Simulation summary

formula & system & theory & remark & result \\
\hline
surface reaction CH$_{3}$CH$_{2}$C(ads) → CH$_{3}$CHC(ads) + H(ads) on the Mo/N-terminated (001) plane of β-Mo$_{2}$N & - & RPBE//rev-vdW-DF2 & not checked against measurements & reaction energy relative to isolated adsorbed species, without coadsorbate interactions -0.09 eV \\
the reaction CH3CO* → CH3* + CO* on Rh(111) & - & rev-vdW-DF2 & not checked against measurements & reaction energy relative to isolated adsorbed species, without coadsorbate interactions -0.45 eV \\
amorphous HfO$_{2}$ surface with an OH density of 6.7 nm⁻² & reaction MoCl5 → MoCl4* + Cl* at a full inhibitor layer of aniline (bound by aniline + OH* → C6H6N* + H2O; 4.2 per nm²), less one molecule per cell,, simulation cell cross-section 1.19 nm² & rev-vdW-DF2//r²SCAN+rVV10 & not checked against measurements; in the adsorbed product the ligand only bridges to the surface; one patch of a glass that a learned potential made & E(adsorbed products) − E(separated reactants) -0.87 eV \\
PH$_{3}$* ⟶ PH$_{2}$* + H* dissociation on the mixed Ru/Si-terminated (110) facet of RuSi (CsCl type) & - & RPBE//rev-vdW-DF2 & not checked against measurements & reaction energy relative to isolated adsorbed species, without coadsorbate interactions -0.03 eV \\
TiF$_{4}$* + AlI$_{2}$* → AlFI$_{2}$* + TiF$_{3}$* step on the (110) surface of Al$_{3}$Ti with Al termination & - & rev-vdW-DF2 & this method puts whole depositions too far uphill & reaction energy relative to isolated adsorbed species, without coadsorbate interactions 0.50 eV \\
SiHF$_{3}$* → SiHF$_{2}$* + F* on Ni/Si-terminated NiSi(111) & - & rev-vdW-DF2 & not checked against measurements & reaction energy relative to isolated adsorbed species, without coadsorbate interactions -0.89 eV \\
the reaction Al(Me-amd)(CH3)2* → Al(Me-amd)(CH3)* + CH3* on Cu(111) & Me-amd: N,N'-dimethylacetamidinate & rev-vdW-DF2 & this method puts whole depositions too far uphill & reaction energy relative to isolated adsorbed species, without coadsorbate interactions -0.08 eV \\
reaction Ta((CH3)3CN)(NH2)* → Ta((CH3)3CN)* + NH2* on N-terminated ε-TaN(10-11) & - & optB88-vdW//rev-vdW-DF2 & this method puts whole depositions too far uphill & reaction energy relative to isolated adsorbed species, without coadsorbate interactions 0.18 eV \\